| formula | symmetry | theory | net moment [μB per atom] |
|---|---|---|---|
| CaSn3I8 | R-3m | r2SCAN+rVV10 | 0.00 |